Simulation summary

CaIn2 (space group P63/mmc), partner: Al(111), face: (1 1 0) by r2SCAN+rVV10 → work of adhesion to Al(111) (r2SCAN+rVV10) 1.49 J/m^2